Calculated properties

[r²SCAN] Zn solute at the Σ19 (116)/[1-10] symmetrical tilt grain boundary of bcc Mo, most energetically favourable interstice, solute density of one atom per 0.61 nm² (remark: this method missed its lab check): segregation energy from a substitutional site in bulk Mo (negative if bound) = -0.21 eV
[r²SCAN] TiN in Fm-3m, in uniaxial strain normal to (110), lateral lattice held (remark: run without spin, though a magnetic state lies lower at the highest stress; past the first instability in r2SCAN): strain energy (at 9% tensile strain) = 110.4 meV/atom, strain energy (at 12% tensile strain) = 183.5 meV/atom, strain energy (at 15% tensile strain) = 268.2 meV/atom, strain energy (at 18% tensile strain) = 361.3 meV/atom, strain energy (at 21% tensile strain) = 460.2 meV/atom, strain energy (at 24% tensile strain) = 562.3 meV/atom
[r2SCAN+rVV10] wurtzite AlN with Ga on 16.7% of the cation sites and Lu on 16.7% of the cation sites, stress-free, one quasi-random Al32Ga8Lu8N48 cell, single domain (remark: not checked against measurements): piezoelectric constant e33 = 1.69 C/m², piezoelectric constant e31 = -0.62 C/m², piezoelectric constant e15 = -0.32 C/m², piezoelectric constant e31,f of a clamped film = -1.30 C/m²
[transition-state theory on r2SCAN+rVV10] amorphous Al2O3 surface bearing 7.2 OH groups per nm², reaction Ru(tmm)(CO)3 → Ru(tmm)(CO)2* + CO (Ru(tmm)(CO)3 = tricarbonyl(trimethylenemethane)ruthenium) at a full inhibitor layer of acetylacetone (enol) (bound by Hacac + OH* → C5H7O2* + H2O; 3.6 per nm²), surface cell area 1.11 nm², p = 10 Pa (remark: not checked against measurements; a higher saddle may lie on the way; a surface atom is drawn up, over an unknown barrier; an unconfirmed saddle; one patch of a glass that a learned potential made; the slab has a lower form; with estimated vibrations): log10 of the net rate per site in s⁻¹, ignoring competing reactions (150 °C) = -27.3, log10 of the net rate per site in s⁻¹, ignoring competing reactions (250 °C) = -22.1, log10 of the net rate per site in s⁻¹, ignoring competing reactions (350 °C) = -18.6